Simulation summary

At the vdW-DF2 level, InGaTeS [Pm] shows a mixing energy relative to Ga2TeS and In2TeS in the R3m structure of 11.55 meV/atom.
At the HSE06+D3(BJ) level, ordered In0.75Ga0.25Te0.5S0.5 [Pm, no. 6] (remark: doubtful: it includes the strain energy of another functional's geometry) shows a mixing energy relative to Ga2TeS and In2TeS in the R3m structure of 32.89 meV/atom.